1. clean 2×1-reconstructed Si(001) surface with one Sn impurity just beneath the reaction site, reaction GeH4(g) → GeH3* + H* (dissociative adsorption) at the two atoms of one dimer (bare Si and bare Si), 2.36 nm² cell: transition-state theory on r2SCAN+rVV10 (remark: this method missed its lab check on barriers) lg(r/s⁻¹) per free surface site, gas → TS, 1 Torr, 400 °C 3.3, lg(r/s⁻¹) per free surface site, gas → TS, 1 Torr, 600 °C 3.3, lg(r/s⁻¹) per free surface site, gas → TS, 1 Torr, 800 °C 3.3, lg(r/s⁻¹) per free surface site, gas → TS, 1 Torr, 1000 °C 3.3, lg(k/s⁻¹), adsorbed state → TS, at 400 °C 10.1, lg(k/s⁻¹), adsorbed state → TS, at 600 °C 10.6
2. model native oxide of Cu: Cu2O(100), bridging OH coverage 5.6 per nm², reaction OH* + AcOH → OAc* + H2O (AcOH = acetic acid), 1.43 nm² cell: r2SCAN+rVV10 dTS(H–O) of the bond formed in the reaction 1.40 Å, dTS(Cu–O) of the bond formed in the reaction 2.06 Å, O–H separation at the saddle point for the bond that breaks 1.07 Å, shorter of the two scissile copper–oxygen bond distances at the transition state 1.85 Å, longer of the two scissile Cu–O bond lengths in the TS geometry 2.10 Å, lower limit of the transition-state imaginary frequency 73 1/cm
3. gas-phase ion-pair formation e⁻ + Hf(NMe2)3(OiPr) → Hf(NMe2)2(OiPr)⁺ + NMe2⁻ + e⁻: ωB97M-V//ωB97X-D3(BJ) (remark: not checked against measurements) Eth (thermochemical, 0 K) 9.02 eV
4. an isolated pair of neutral Ba and W atoms, lowest electronic state found, relative to the separate atoms: scalar-relativistic LDA (remark: not checked against measurements) interaction energy at a separation of 0.4 Å 8667.9 eV, interaction energy at a separation of 0.45 Å 5994.3 eV, interaction energy at a separation of 0.5 Å 4294.0 eV, interaction energy at a separation of 0.6 Å 2358.4 eV, interaction energy at a separation of 0.7 Å 1350.9 eV, interaction energy at a separation of 0.8 Å 798.9 eV
5. an isolated pair of neutral Cl and I atoms, lowest electronic state found, spin-unrestricted: scalar-relativistic ωB97M-V (remark: unlike r2SCAN's) net number of unpaired electrons at 0.9 Å 0.00
6. α-aluminum(III) oxide (space group #167), Al-site P (P(Al)), net spin 1 μB at charge -3 and 0 μB at charge -4: DFT-r2SCAN (remark: one charge is never the lowest (negative U); an unsure charge correction; such values missed their lab check) reorganisation energy λ for q = -3, starting at the q = -4 equilibrium geometry 1.74 eV, mean number of phonons emitted (Huang–Rhys factor) on relaxing in charge state -3 from the charge -4 geometry 39, ħω_eff, charge state q = -3, along the -3/-4 configuration coordinate 38 meV, reorganisation energy λ for q = -4, starting at the q = -3 equilibrium geometry 1.94 eV, mean number of phonons emitted (Huang–Rhys factor) on relaxing in charge state -4 from the charge -3 geometry 38, ħω_eff, charge state q = -4, along the -3/-4 configuration coordinate 45 meV
7. gas-phase reaction e + CoCl(NH2) → Co(NH2) + Cl⁺ + 2e: PBE0-D3(BJ)//ωB97X-D3(BJ) (remark: not checked against measurements) Eth (thermochemical, 0 K) 17.52 eV
8. barium-doped TiO2 anatase (1 Ba in place of titanium and 1 vacant oxygen site in 8 formula units), lowest arrangement found, stress-free: HSE06 on r2SCAN+rVV10 geometries (remark: the same calculation in r2SCAN+rVV10 missed its lab check; the rutile cell is partly reconstructed; the anatase cell is probably only metastable; the anatase cell is partly reconstructed; these methods wrongly put other TiO2 phases below rutile) E_rel (rutile reference) -108.9 meV per formula unit